Computed values

Q: What does optB88-vdW//rev-vdW-DF2 give for the reaction Ru(CH2CHCHCH2)(CO)3* → Ru(CH2CHCHCH2)(CO)2* + CO* on Ru(0001) precovered with 10.1 O per nm² (1.59 nm² cell) (remark: the same calculation in rev-vdW-DF2 missed its lab check on clean surfaces' barriers; the barrier may be too high, as the path starts above the reactants' lowest state; the saddle has no imaginary mode on a rigid slab)?
A: The Ea,app (from the gas-phase reactant) is -1.14 eV.